crystal, symmetry, case, theory, remark, surface energy [J/m2]
InPt8, I4/mmm, "(001)-oriented surface, thickness t = 5.9 Å", mBEEF, doubtful: it includes the strain energy of another functional's geometry, 1.85
PtCaGeSi2, I4mm, "(100)-oriented surface, thickness t = 10.7 Å", r²SCAN, -, 0.91
Pd4Ag, Immm, "(001) surface, 20.8 Å film", HSE, doubtful: it includes the strain energy of another functional's geometry, 1.63
Ca3Ga2O6, I4/mmm, "(101) surface, 11.1 Å film", GGA-PBEsol, -, 0.77
AgRu5Sc6, Immm, "(001)-oriented surface, thickness t = 20.2 Å", LDA, doubtful: it includes the strain energy of another functional's geometry, 2.32
Mg2C3, C2/m, "(010)-oriented surface, thickness t = 11.6 Å", N12, -, 0.69
Ir4Sc2Mg2B, I4/mmm, "(101)-oriented surface, thickness t = 4.7 Å", SevenNet-0 (machine-learned potential), -, 1.38
Ag3In, Pmmn, "(001) surface, 5.1 Å film", GGA-PBEsol, -, 0.80
WZnCd2O6, P2_1/c, "(010)-oriented surface, thickness t = 11.0 Å", HSE, -, 0.69
SnPb2SeTe2, P3m1, "(11-20)-oriented surface, thickness t = 4.4 Å", HSE, -, 0.16
TiSc4Sb5, I4/mmm, "(100)-oriented surface, thickness t = 8.1 Å", r²SCAN, -, 1.06
Ta2NbWC4, R3m, "(11-20) surface, 6.2 Å film", GGA-PBEsol, -, 3.27
CeOBiS2, P4/nmm, "(100) surface, 8.1 Å film", MACE-MPA-0 (machine-learned potential), -, 0.43
PtLa2N2, I4/mmm, "(001)-oriented surface, thickness t = 12.6 Å", MACE-MPA-0 (machine-learned potential), -, 0.92
HfScP2, I4_1/amd, "(110)-oriented surface, thickness t = 5.5 Å", HSE, doubtful: it includes the strain energy of another functional's geometry, 1.78
LiAgC2, P-6m2, "(11-20) surface, 5.6 Å film", GGA-PBEsol, -, 0.29